Calculated properties

| formula | space group | system | method | remark | substitution energy [eV] |
|---|---|---|---|---|---|
| gamma-GaSe | - | Ga-site Pb (PbGa) (site 2 of 2), 1 in 14 | r²SCAN-L | doubtful: it includes the strain energy of another functional's geometry | 1.74 |
| TiMnCu4In2 | P4/mmm, no. 123 | Ti-site Zr (ZrTi), 1 in 4 | r²SCAN | - | -0.28 |
| Hf3Si2 | P4/mbm, no. 127 | Si-site Be (BeSi), 1 in 12 | PET-OMat-S (machine-learned potential) | - | 1.72 |
| Sc4RhPd2In | R-3m, no. 166 | Pd-site Zn (ZnPd), 1 in 8 | HSE06 | doubtful: it includes the strain energy of another functional's geometry | 1.27 |